Simulation summary

HSE06 run on anatase TiO2 (I41/amd), Cr on Ti's site, in its lowest form at each charge (remark: not checked against measurements) finished: relaxation volume in charge state 0 = -2.1 Å^3